transition-state theory on optB88-vdW//r2SCAN+rVV10 run on clean TiN (100) facet, bis(ethylcyclopentadienyl)ruthenium adsorbed on a full inhibitor layer of butanoic acid (bound by nPrCOOH → C4H7O2* + ½ H2; 5.6 per nm²), less one molecule per cell,, 1.78 nm² surface unit cell, gas-phase pressure of 10 Pa (remark: not checked against measurements; with estimated vibrations) finished: log10 of the equilibrium fractional coverage by the intact molecule, ignoring reactions (250 °C) = -6.1